Calculated properties

Compound; Theory; Energy change from the start [eV]
HfO2: polar orthorhombic HfO2 with 1 O and 2 Ti added, and 2 Hf removed, in charge state −2, structure 2317b7; r²SCAN; -0.40
Si: silicon with 1 As added and 3 Si removed, in charge state −2, structure 87ce25; r²SCAN; -1.04
SiO2: α-quartz with 1 N added and 2 O removed, in charge state +1, structure 8e3ef9; PBEsol; -1.35
MgO: MgO with 2 B and 1 C added, and 1 Mg removed, in charge state −2, structure 57a2b2; PBEsol; -3.84